At the a thermal average over PBEsol's bands (fitted to HSE06's) level, Be₄GeO₆ (P3, #143) (carriers: electrons) shows an electron conductivity mass m*_c from the HSE06 band structure of 0.549 m₀.